crystal & system & functional & remark & result \\
\hline
amorphous indium zinc oxide with an atomic In:Zn ratio of 1:1 & O atom (bonded to 4 In; 2.85 Å from the defect) at interstitial H (charge +1; as a hydroxyl; nearest metals In at 2.3 Å, Zn at 2.5 Å, In at 2.6 Å, In at 2.6 Å and In at 2.9 Å) & HSE06 on r²SCAN geometries & such values missed their lab check; a learned potential made the glass & ¹⁷O C_Q -1.61 MHz \\
gas-phase dissociative electron attachment e⁻ + SnPhCl3 → SnCl3 + Ph⁻ & - & r²SCAN-D4//ωB97X-D3(BJ) & not checked against measurements & minimum energy thermochemically required for the reaction at 0 K 2.09 eV \\
amorphous HfO2 with 6.7 OH/nm² & reaction O-H* + O-Hf(C5H5)(NMe2)2* → (O)2Hf(C5H5)(NMe2)* + HNMe2 (later ligand exchange; following O-H* + HfCp(NMe2)3 → O-Hf(C5H5)(NMe2)2* + HNMe2; the grafted Hf is bonded to one O and one OH of the surface), surface cell area 1.19 nm² & r²SCAN+rVV10 & not checked against measurements; one patch of a glass that a learned potential made & overall reaction energy, products separated -0.47 eV; ΔE_rxn (adsorbed products, before desorption) -0.20 eV \\
reaction Ni(EtCp)2(g) + 2/3 Si3H8(g) → NiSi2(s) + 2 cyclo[C(CCH2)CHCHCHCH](g) + 17/3 H2(g) & - & ωB97M(2) with measured sublimation enthalpies and rev-vdW-DF2's formation energy of the solid & the same calculation in ωB97M-V missed its lab check & ΔH_r at 298 K 4.54 eV \\
Si3H8_ads → SiH3SiH2SiH2_ads + H_ads on silicon-terminated TiSi2(111) with the C54 structure & - & rev-vdW-DF2 & it probably has a faster way to split & d(Si–H) at the transition state for the bond being cleaved 1.82 Å; magnitude of the imaginary frequency at the transition state in the rigid-slab approximation 486 1/cm; net atomic Bader charges summed over the adsorbate in the transition state -0.56 e; ZPE correction to E_a,fwd -0.03 eV \\
SiF3N(CH3)2 adsorbed on tetragonal MoSi2(110) with mixed Mo/Si termination & - & detailed balance with unit sticking on optB88-vdW//rev-vdW-DF2 & the same calculation in rev-vdW-DF2 missed its lab check on binding energies & log10 of the desorption rate constant in s⁻¹ at 200 °C 10.3; log10 of the desorption rate constant in s⁻¹ at 300 °C 11.6; log10 of the desorption rate constant in s⁻¹ at 400 °C 12.5 \\
bare TiN(100) & reaction MoCl5 → MoCl4* + Cl* at a full inhibitor layer of butylphosphonic acid (bound by BuPO3H2 → PC4H10O3* + ½ H2; 5.6 per nm²), 1.78 nm² cell & rev-vdW-DF2//r²SCAN+rVV10 & not checked against measurements; a surface atom is drawn up, over an unknown barrier; from a constrained structure, not a true saddle & E_TS − E(separated reactants) 5.32 eV; ΔE_TS, inhibited minus uninhibited surface, each at its best site 10.15 eV \\
zinc-blende Ge0.5Si0.5 & Ag in an interstitial position (Ag_{i}), optimal growth conditions for doping, Ag at 0 eV on a chemical-potential scale where the pure element is 0 & r²SCAN with HSE06 band edges & a lower state may be missing; not checked against measurements & E_f(q = +1, E_F = E_VBM) 1.95 eV; energy of defect formation with the Fermi level at the gap centre 2.49 eV \\
gas-phase dissociation Sb(NMe2)3⁻ → Sb(NMe2)2⁻ + NMe2 & - & ωB97M-V//ωB97X-D3(BJ) & not checked against measurements; the ion is at best metastable & energy change on dissociation at 0 K 0.91 eV \\
transition state in the aqueous cleavage of the Si-O bond of Si(CH3)3-OSi(OH)3 (a cluster model of a silylated oxide or low-k film) by NH2OH (by its O) & 3 further explicit waters, etchant at 1 mol/L, direct path with no adduct; at this point: Si-O forms and Si-O breaks & B3LYP-D4/C-PCM & - & Si–O distance to the leaving group 2.686 Å; absolute value of the imaginary frequency 72 1/cm; r(Si–O, forming) 1.806 Å; entering group–reaction centre–leaving group angle 176 ° \\
amorphous gallium zinc oxide with an atomic Ga:Zn ratio of 1:5 & 10 non-hydroxyl O atoms (those within 4 Å of the defect) at interstitial H (charge -1; as a hydroxyl; nearest metals Zn at 2.3 Å, Zn at 2.4 Å, Ga at 2.5 Å, Zn at 2.5 Å and Zn at 2.6 Å) & r²SCAN & not checked against measurements; a learned potential made the glass; it may ionize in a larger cell; metals trap two of the electrons, and in HSE06 such forms are almost never as stable as charge +1; includes a lasting rearrangement of the glass; without the cell's charged background, about 0.2 eV higher per unit of positive charge & average initial-state O 1s BE shift vs. the same atoms in the defect-free cell -0.10 eV \\
a single Ni adatom on Ru(0001) & - & r²SCAN+rVV10 & this method missed its lab check on barriers & E_d (hopping, easiest direction) 0.257 eV \\
gas-phase fragmentation of HfO(OH)⁺ to O⁺ and neutral Hf(OH) & - & ωB97M-V//ωB97X-D3(BJ) & not checked against measurements & energy change on dissociation at 0 K 13.73 eV \\
reactant complex of the gas-phase abstraction Rh(Me-amd)(CO)2 + H → Rh(CH3NC(CH3)NCH2)(CO)2 + H2 & doublet; Me-amd: N,N'-dimethylacetamidinate & r²SCAN-D4//ωB97X-D3(BJ) & not checked against measurements & relative enthalpy ΔH at 298 K (isolated reactants taken as zero) -122.6 kJ/mol \\
amorphous indium gallium oxide with an atomic In:Ga ratio of 3:1 & O atom (of a hydroxyl; neighbours In at 2.22 Å (which has 6 O), In at 2.26 Å (6 O), In at 2.60 Å (7 O); H at 0.975 Å; 0.97 Å from the defect) at interstitial H (charge +1; as a hydroxyl; nearest metals In at 2.6 Å, In at 2.7 Å, In at 2.8 Å, Ga at 2.9 Å and In at 3.5 Å), spectral broadening 1 eV, measured ZnO peak used as the energy calibration standard & r²SCAN with half a core hole & such values missed their lab check; a learned potential made the glass & O K-edge absorption onset at a cross section of 0.25 Mb 533.50 eV; centroid energy of the O K-edge absorption spectrum between 528 and 548 eV 539.58 eV; location of the 1st of 2 maxima in the O K-edge absorption cross-section 535.6 eV; E_peak (O K-edge XAS, 2nd of 2 peaks) 539.6 eV \\
wurtzite Zn0.67Mg0.33O with Sr on 8.33% of the cation sites & stress-free, one quasi-random Zn28Mg16Sr4O48 cell & HSE & not checked against measurements & ε_⊥(0) relative to c at fixed strain 7.38; low-frequency dielectric constant for E ∥ c, clamped cell 8.64 \\